First-principles data

Sn substituting for Pd in amorphous Pd₈₀Si₂₀ (mean of the per-site values) was studied in PBEsol on r²SCAN geometries (remark: the same calculation in r2SCAN missed its lab check; a learned potential made the glass; some hops differ from the host atom's; sites were chosen for an easy hop of the host's atom), where its relative activation energy for vacancy hopping vs Pd (barrier difference less binding) equals -0.35 eV.